DFT results

TiWAlC (No. 187), on the lattice of HfWAlC by PBEsol -> bulk resistivity at room temperature 55 μΩ·cm